DFT results

Formula & Symmetry & Theory & net spin moment [Bohr magnetons per atom] \\
\hline
InNa3O2F2 & R-3m & r²SCAN & 0.0 \\